Calculated properties

Calculations on HfW2N (P4/nmm) with MACE-MPA-0 (machine-learned potential) yield a lowest optical phonon at the zone centre (negative if imaginary) of 72.58 cm⁻¹. With MACE-MPA-0 (machine-learned potential), we obtain for TiZrZn2 (Fm-3m) a lowest optical phonon at the zone centre (negative if imaginary) of 129.8 cm⁻¹. Calculations on SrIn2O4 (Pnma) (+1.6% biaxial strain in the (001) plane, other dimensions held) with PBEsol yield a lowest optical phonon at the zone centre (negative if imaginary) of 62.88 cm⁻¹, a mean electronic relative permittivity of 4.772 and a long-wavelength refractive index (mean over directions) of 2.184. With r2SCAN, we obtain for BeCd2ZnTe4 (R3m) a lowest optical phonon at the zone centre (negative if imaginary) of 24.74 cm⁻¹ and a lattice thermal conductivity across the c axis at 300 K of 4.458 W/(m K). Calculations on In2Se5S (P1) (+1% uniaxial strain along [001]) with r²SCAN+D3(BJ) yield a lowest optical phonon at the zone centre (negative if imaginary) of 36.80 cm⁻¹. Calculations on Li4SrN2 (I41/amd) with PBEsol yield a lowest optical phonon at the zone centre (negative if imaginary) of 74.33 cm⁻¹. Calculations on Fr2NaTlF6 (Fm-3m) with LDA+SOC yield a lowest optical phonon at the zone centre (negative if imaginary) of 58.87 cm⁻¹. Calculations on Mg4RhCu (I422) with MACE-MPA-0 (machine-learned potential) yield a lowest optical phonon at the zone centre (negative if imaginary) of 97.78 cm⁻¹. Calculations on Sc3SeS (P2/m) with r2SCAN yield a lowest optical phonon at the zone centre (negative if imaginary) of 112.4 cm⁻¹. Calculations on CoSi (Pnma) (+1% uniaxial strain along [010], other dimensions held) with GFN1-xTB (tight binding) (remark: doubtful: it relaxed to a cell whose proportions differ from the given one's by over 8%) yield a lowest optical phonon at the zone centre (negative if imaginary) of 116.5 cm⁻¹. Calculations on CsRbK2Au2Sb2 (Pm) (-1.5% biaxial strain in the (001) plane, other dimensions held) with PBEsol yield a lowest optical phonon at the zone centre (negative if imaginary) of 28.98 cm⁻¹. Calculations on CsLi2As (R-3m) with PBEsol yield a lowest optical phonon at the zone centre (negative if imaginary) of 35.16 cm⁻¹.